{"compound": "SrLaPS", "space_group": "R3m", "method": "r2SCAN+rVV10", "electron density-of-states effective mass [mₑ]": 1.0, "effective DOS N_c (T = 300 K) [cm^-3]": 2.6e+19, "ΔE to next CB [eV]": 1.99, "m_h [mₑ]": 1.0, "m_dh* [mₑ]": 1.7, "valence-band effective DOS at room temperature [cm^-3]": 5.5e+19}
{"compound": "YZrZn₁₇", "space_group": "R3m", "method": "r2SCAN", "bare conduction-electron plasma energy E_p [eV]": 3.99, "lowest bare plasma energy over all polarisations [eV]": 3.91, "lowest volume plasmon energy E_p [eV]": 13.00, "opaque-surface solar absorptance α_sol [%]": 39, "light transmittance τ_v of a 10 nm layer [%]": 15, "hyperbolic window width [eV]": 0.00}
{"compound": "C₁₈H₁₅BrO₃", "space_group": "P2₁", "method": "r2SCAN+rVV10", "formation energy from the elements [eV atom⁻¹]": -0.13}
{"compound": "K₂CuUCl₈", "space_group": "P2/m", "method": "r2SCAN+U", "magnetization [T]": 0.030}